Relaxed structures from a DFT study of the aqueous cleavage of the Ge-Si bond of GeH2-Si on an edge of a ten-atom cage cut from silicon and capped with H, as on a (100) face, with Si elsewhere (a cluster model of SiGe) by OH⁻; 3 further explicit waters

They can include metastable forms and fragments. Learned potentials proposed many of the starting structures.

The reactants' complex (1 Ge, 23 H, 4 O and 9 Si atoms, charge -1, singlet), relaxed in B3LYP-D4 in a continuum of water:
37
pbc="F F F"
Si 0.215 -3.802 -1.099
Si 2.253 -3.005 -0.254
Si 3.204 -1.563 -1.844
Si 1.775 0.257 -2.231
Si -0.299 -0.513 -3.011
Si -1.245 -2.001 -1.461
Si -1.62 -0.878 0.566
Si 0.408 -0.058 1.413
Si 1.861 -1.867 1.763
Ge 1.454 1.416 -0.159
O -2.51 3.192 1.523
O -2.356 2.932 -1.079
O -2.82 1.415 3.42
O -0.163 4.029 2.311
H 0.45 -4.533 -2.377
H -0.398 -4.758 -0.135
H 3.177 -4.151 -0.006
H 3.438 -2.313 -3.11
H 4.524 -1.069 -1.359
H 2.386 1.174 -3.237
H -0.128 -1.195 -4.325
H -1.22 0.641 -3.215
H -2.544 -2.509 -1.994
H -2.58 0.232 0.329
H -2.231 -1.814 1.55
H 0.175 0.649 2.705
H 1.273 -2.815 2.751
H 3.153 -1.377 2.32
H 0.606 2.685 -0.385
H 2.826 1.86 0.401
H -3.146 3.904 1.685
H -2.42 3.006 -0.066
H -2.222 1.989 -1.255
H -2.7 2.102 2.679
H -1.92 1.133 3.64
H 0.422 3.885 1.553
H -1.077 3.716 1.991

The products' complex (1 Ge, 23 H, 4 O and 9 Si atoms, charge -1, singlet), relaxed in B3LYP-D4 in a continuum of water:
37
pbc="F F F"
Si 0.739 -1.846 -1.249
Si 1.911 -0.82 0.504
Si 0.659 0.908 1.505
Si -1.52 1.09 0.655
Si -2.605 -0.988 0.627
Si -1.315 -2.649 -0.443
Si -0.863 -4.296 1.166
Si 0.292 -3.288 2.942
Si 2.331 -2.443 2.147
Ge -1.517 1.954 -1.595
O -0.181 3.099 -1.844
O 0.154 4.8 0.112
O 2.197 2.042 -2.026
O -0.349 4.668 -3.92
H 0.534 -0.9 -2.377
H 1.533 -3 -1.759
H 3.207 -0.277 0.006
H 1.375 2.201 1.322
H 0.593 0.648 2.971
H -2.283 2.026 1.534
H -2.917 -1.45 2.009
H -3.902 -0.849 -0.094
H -2.098 -3.237 -1.569
H -2.137 -4.901 1.647
H -0.024 -5.386 0.594
H 0.51 -4.249 4.059
H 3.116 -1.843 3.262
H 3.13 -3.565 1.578
H -1.403 0.782 -2.608
H -2.873 2.669 -1.865
H -0.524 -2.156 3.462
H 0.657 4.318 0.783
H 0.019 4.128 -0.636
H 2.621 2.189 -1.168
H 1.269 2.441 -1.93
H -0.041 4.145 -4.674
H -0.293 4.036 -3.127

An intermediate (1 Ge, 23 H, 4 O and 9 Si atoms, charge -1, singlet), relaxed in B3LYP-D4 in a continuum of water:
37
pbc="F F F"
Si -1.624 -3.405 -1.503
Si -2.884 -1.436 -1.695
Si -1.441 0.379 -2.057
Si 0.414 0.495 -0.622
Si 1.378 -1.597 -0.168
Si -0.204 -3.243 0.357
Si -1.4 -2.537 2.249
Si -2.238 -0.381 1.812
Si -3.965 -0.99 0.336
Ge -0.007 1.662 1.416
O 1.466 2.909 1.466
O 4.104 2.528 -1.281
O 3.77 1.593 1.269
O 1.946 4.251 -1.02
H -2.547 -4.567 -1.343
H -0.831 -3.655 -2.743
H -3.802 -1.553 -2.87
H -0.911 0.34 -3.454
H -2.213 1.651 -1.936
H 1.459 1.263 -1.369
H 2.167 -2.015 -1.365
H 2.359 -1.423 0.945
H 0.504 -4.546 0.547
H -0.409 -2.526 3.373
H -2.361 -3.633 2.607
H -3.022 -0.149 3.094
H -4.855 -2.149 0.673
H -4.902 0.147 0.068
H -1.185 2.653 1.473
H 0.37 1.011 2.758
H 1.523 3.436 0.641
H 4.032 2.109 -0.385
H 3.82 1.837 -1.899
H 2.89 2.061 1.401
H 3.562 0.648 1.319
H 2.743 3.685 -1.174
H 2.294 5.149 -0.918
